First-principles data

Formula; Functional; Result
SiF3 adsorbed on Rh(211); rev-vdW-DF2; "shortest bond from adsorbate Si to surface Rh 2.29 Å; longest F-Si bond length within the adsorbate 1.62 Å"
SiH2I adsorbed on Si-terminated MnP-type RhSi(011) (axes b < a < c); rev-vdW-DF2; "shortest bond from adsorbate Si to surface Rh 2.31 Å; shortest bond from adsorbate H to surface Rh 1.88 Å; shortest bond from adsorbate I to surface Si 2.77 Å; longest Si-H bond length within the adsorbate 1.61 Å; Si-I bond length within the adsorbate 2.64 Å"